Within r2SCAN+D3(BJ), C$_{10}$H$_{4}$N$_{2}$S$_{2}$ (space group P2$_{1}$/c, no. 14) (+3% biaxial strain in the (010) plane) is found to have a conduction-band effective mass of 2.56 m0.
Within r2SCAN, AuCu$_{3}$S$_{2}$ (space group R32, no. 155) (+3% uniaxial strain along [0001]) is found to have a conduction-band effective mass of 0.69 m0.
Within PBEsol, AsPSnZn (space group I2$_{1}$2$_{1}$2$_{1}$, no. 24) (+2.4% uniaxial strain along [100]) (remark: doubtful: the gap is so narrow that the bands may be inverted) is found to have a conduction-band effective mass of 0.02 m0.
Within mTASK, PbCd4S5 (space group Imm2) is found to have a conduction-band effective mass of 0.51 m0.